DFT results

According to optB88-vdW, CuPo (F-43m) has a bulk modulus of 46 GPa.
At the DFT (PBEsol) level, K$_{2}$TlInSb$_{2}$ (Cm) shows a bulk modulus of 20 GPa.
According to SevenNet-0 (machine-learned potential), Ta$_{2}$V$_{3}$Rh (R$\bar{3}$m) has a bulk modulus of 217 GPa.
At the DFT (PBEsol) level, Sr$_{4}$Zn (I4/mmm) shows a bulk modulus of 17 GPa.
According to PET-OMat-S (machine-learned potential), CuBeSe$_{2}$ (I$\bar{4}$2d) has a bulk modulus of 70 GPa.
At the PET-OMAD-S (machine-learned potential) level, ordered CdSi$_{0.25}$Ge$_{0.75}$N$_{2}$ (P$\bar{4}$) shows a bulk modulus of 160 GPa.
At the PET-OMat-S (machine-learned potential) level, CuFe4AlTe8 (P-42m) (remark: not the ground state) shows a bulk modulus of 24 GPa.
At the r2SCAN meta-GGA level, CaLu$_{2}$O$_{4}$ (Fd$\bar{3}$m) shows a bulk modulus of 127 GPa.
At the DFT-LDA level, LiHfIrGe (F$\bar{4}$3m) shows a bulk modulus of 178 GPa.
According to DFT (PBEsol), Mg3Hg2STe4 (R3m) has a bulk modulus of 40 GPa.
At the PET-OMat-S (machine-learned potential) level, CaHgGe (P6$_{3}$/mmc) shows a bulk modulus of 41 GPa.
At the MACE-MPA-0 (machine-learned potential) level, CaHgPH (P63mc) shows a bulk modulus of 53 GPa.
At the PET-OMat-S+D3(BJ) (machine-learned potential) level, ordered ZrI$_{2.5}$Cl$_{0.5}$ (Amm2) shows a bulk modulus of 14 GPa.
According to SevenNet-0 (machine-learned potential), ordered Ta$_{0.5}$Nb$_{0.5}$W (Pmmm) has a bulk modulus of 252 GPa.
At the MACE-MPA-0 (machine-learned potential) level, Mn$_{3}$Co$_{3}$Ni$_{4}$ (P3m1) shows a bulk modulus of 177 GPa.
At the PET-MAD-S 1.6 (machine-learned potential) level, Ta$_{5}$Bi (Cmmm) shows a bulk modulus of 162 GPa.
At the SevenNet-l3i5 (machine-learned potential) level, CuGaSi$_{2}$O$_{6}$ (R3) shows a bulk modulus of 165 GPa.
According to HSE06 hybrid DFT, ordered Cs$_{0.5}$Rb$_{0.5}$BrCl$_{2}$ (R$\bar{3}$m) has a bulk modulus of 10 GPa.
At the DFT (PBEsol) level, Cd$_{3}$S$_{2}$Te (Immm) shows a bulk modulus of 71 GPa.
According to r2SCAN meta-GGA, BeCu$_{3}$Te$_{4}$ (P$\bar{4}$3m) has a bulk modulus of 61 GPa.
According to PET-OMat-S (machine-learned potential), Sc$_{2}$Hf$_{2}$Pd$_{9}$Pt$_{3}$ (C2/m) has a bulk modulus of 170 GPa.
At the r2SCAN meta-GGA level, Co$_{2}$AlSn$_{2}$ (P$\bar{3}$m1) shows a bulk modulus of 140 GPa.
According to EAM (force field), PtAu4Cu3 (Pmmm) has a bulk modulus of 152 GPa.
According to DFT (PBEsol), Sr$_{2}$CoOsO$_{6}$ (I4/m) has a bulk modulus of 159 GPa.